Simulation summary

cubic Co1 Ru1 Sc2 [Fm-3m, No. 225] by r2SCAN meta-GGA → elastic tensor component C44 57.93 GPa, Poisson's ratio (Voigt–Reuss–Hill average) 0.292, vL (polycrystal) 5.914 km s⁻¹, shear sound speed (polycrystalline) 3.203 km s⁻¹, θD from elastic constants 425.0 K
MgHg2Se3 [P63mc] by DFT (PBEsol) → elastic tensor component C44 11.42 GPa, Poisson's ratio (Voigt–Reuss–Hill average) 0.376, vL (polycrystal) 3.202 km s⁻¹, shear sound speed (polycrystalline) 1.427 km s⁻¹, θD from elastic constants 157.9 K
tetragonal Ga1 Mn1 V1 [I4mm, No. 107] by MACE-MPA-0 (machine-learned potential) → elastic tensor component C44 96.12 GPa, Poisson's ratio (Voigt–Reuss–Hill average) 0.260, vL (polycrystal) 5.855 km s⁻¹, shear sound speed (polycrystalline) 3.334 km s⁻¹, θD from elastic constants 469.6 K
trigonal As1 Ba1 O6 Sb1 [P312, No. 149] by SevenNet-l3i5+D3(BJ) (machine-learned potential) → elastic tensor component C44 39.38 GPa, Poisson's ratio (Voigt–Reuss–Hill average) 0.294, vL (polycrystal) 5.476 km s⁻¹, shear sound speed (polycrystalline) 2.957 km s⁻¹, θD from elastic constants 399.1 K
rhombohedral Al5 As1 Sb4 [R3m, No. 160] by PET-OMAD-S (machine-learned potential) → elastic tensor component C44 26.17 GPa, Poisson's ratio (Voigt–Reuss–Hill average) 0.268, Vickers hardness (empirical model) 4.431 GPa, vL (polycrystal) 4.719 km s⁻¹, shear sound speed (polycrystalline) 2.657 km s⁻¹, θD from elastic constants 290.4 K
trigonal Bi1 F6 K2 [P-3m1, No. 164] by HSE06 hybrid DFT → elastic tensor component C44 7.38 GPa, highest zone-center phonon frequency of the computed cell 488.2 cm^-1, Poisson's ratio (Voigt–Reuss–Hill average) 0.321, vL (polycrystal) 2.856 km s⁻¹, shear sound speed (polycrystalline) 1.467 km s⁻¹, θD from elastic constants 189.4 K
tetragonal Ba2 Li1 O1 Sb1 [P4/mmm, No. 123] by DFT (PBEsol) → elastic tensor component C44 39.41 GPa, Poisson's ratio (Voigt–Reuss–Hill average) 0.230, vL (polycrystal) 4.001 km s⁻¹, shear sound speed (polycrystalline) 2.368 km s⁻¹, θD from elastic constants 262.5 K
RhNiP [F-43m] by DFT (PBEsol) → elastic tensor component C44 61.72 GPa, direction-averaged Drude plasma frequency 5.576 eV, direction-averaged ρλ 10.40 10⁻¹⁶ Ω m², Poisson's ratio (Voigt–Reuss–Hill average) 0.367, vL (polycrystal) 6.181 km s⁻¹, shear sound speed (polycrystalline) 2.836 km s⁻¹
GaAl2BN4 [I-4] by PET-OMat-S (machine-learned potential) → elastic tensor component C44 192.2 GPa, Poisson's ratio (Voigt–Reuss–Hill average) 0.224, Vickers hardness (empirical model) 22.04 GPa, vL (polycrystal) 9.973 km s⁻¹, shear sound speed (polycrystalline) 5.947 km s⁻¹, θD from elastic constants 922.7 K
trigonal Al1 B1 In1 P3 [P3m1, No. 156] by MACE-MPA-0 (machine-learned potential) → elastic tensor component C44 25.44 GPa, Poisson's ratio (Voigt–Reuss–Hill average) 0.335, Vickers hardness (empirical model) 4.749 GPa, vL (polycrystal) 6.065 km s⁻¹, shear sound speed (polycrystalline) 3.021 km s⁻¹, θD from elastic constants 373.6 K
rhombohedral Ga1 In3 P3 Sb1 [R3m, No. 160] by DFT (PBEsol) → elastic tensor component C44 27.52 GPa, Poisson's ratio (Voigt–Reuss–Hill average) 0.284, Vickers hardness (empirical model) 4.731 GPa, vL (polycrystal) 4.559 km s⁻¹, shear sound speed (polycrystalline) 2.505 km s⁻¹, θD from elastic constants 280.1 K
tetragonal Ag1 Al1 Pd2 [P4/mmm, No. 123] by PET-OMat-S (machine-learned potential) → elastic tensor component C44 59.19 GPa, Poisson's ratio (Voigt–Reuss–Hill average) 0.333, vL (polycrystal) 4.521 km s⁻¹, shear sound speed (polycrystalline) 2.262 km s⁻¹, θD from elastic constants 303.1 K